DFT results

When the Tb-Pt-Sn compound Tb<sub>2</sub>PtSn (P2<sub>1</sub>/m, no. 11) is calculated with r²SCAN, the K<sub>0</sub> is 81 GPa.
When LaWB<sub>4</sub> (lanthanum tungsten boride) (Cmmm, no. 65) is calculated with r²SCAN+rVV10, the K<sub>0</sub> is 203 GPa.
We ran r²SCAN+rVV10 on MoO<sub>3</sub>-II and found that its K<sub>0</sub> is 61 GPa.
We ran r²SCAN on Sc6(CN2)3N4 (C2/m) and found that its K<sub>0</sub> is 130 GPa.
We ran r²SCAN on the Li-Ni-Al compound Li<sub>2</sub>NiAl (F-43m, no. 216) and found that its K<sub>0</sub> is 70 GPa.
Experiment gives WO3 (P21/c) a bulk modulus of 27 GPa. We ran r²SCAN on WO3 (R3c) and found that its K<sub>0</sub> is 41 GPa.
We ran r²SCAN on LiReO<sub>3</sub> (lithium rhenium oxide) (P2/c, no. 13) and found that its K<sub>0</sub> is 146 GPa.
We ran r²SCAN+D4 on the La-Pt-Bi compound La<sub>5</sub>Pt<sub>2</sub>Bi<sub>5</sub> (P-3m1, no. 164) and found that its K<sub>0</sub> is 67 GPa.